DFT results

Within scalar-relativistic r2SCAN, the Li + B system (two neutral atoms in free space) (lowest electronic state found, the interaction energy over the bare nuclei's repulsion) (remark: not checked against measurements) is found to have a screening function φ(0.25 Å) of 0.354, a screening function φ(0.3 Å) of 0.293, a screening function φ(0.35 Å) of 0.242, a screening function φ(0.4 Å) of 0.199, a screening function φ(0.45 Å) of 0.165 and a screening function φ(0.5 Å) of 0.137.

Within r2SCAN+rVV10, the reaction Hf(NMe2)4 → Hf(NMe2)3* + NMe2* (Hf(NMe2)4 = tetrakis(dimethylamido)hafnium) at a full inhibitor layer of chlorotrimethylsilane (bound by SiMe3Cl → SiC3H9* + Cl*; 2.0 per nm²) on bare W(110) (1.48 nm² cell) (remark: not checked against measurements; from a constrained structure, not a true saddle; the inhibitors move aside, over an unknown barrier) is found to have a transition-state energy referenced to the reactants at infinite separation of -0.14 eV, an activation barrier relative to the adsorbed state of 0.81 eV and a transition-state energy difference between the inhibited and uninhibited surfaces (inhibited − uninhibited, each at its best site) of 3.45 eV.